CH3CH(CH3)NCHCHNC(CH2)CH3 adsorbed on Ni/Si-terminated NiSi(010) (axes b < a < c) by detailed balance with unit sticking on r2SCAN+rVV10//rev-vdW-DF2 (remark: the same calculation in rev-vdW-DF2 missed its lab check on binding energies) => log10 of the desorption rate constant in s⁻¹ (200 °C) -28.4, log10 of the desorption rate constant in s⁻¹ (300 °C) -19.7, log10 of the desorption rate constant in s⁻¹ (400 °C) -13.7
hydroxylated α-cristobalite SiO2(101) (single silanols, 4.9 OH/nm²), band of the skeletal bend at CH bonded to two C and O (mixed with the rock of CH3 bonded to C; skeletal bend at Hf bonded to two Cl and three O; 2 modes per cell) at the reacting site after the step O-HfCl3* + iPrOH → O-HfCl2(OiPr)* + HCl (earlier: HfCl4 binds at O-H and loses Cl as HCl), 1.6 nm² cell by rev-vdW-DF2 (remark: such values missed their lab check in r2SCAN+rVV10; the product may have lower forms) => harmonic wavenumber (intensity-weighted mean) 443 cm-1